crystal	space group	method	calculated E$_{gap}$ [eV]
Ba$_{2}$LuCuO$_{4}$	No. 123	DFT-r2SCAN	2.0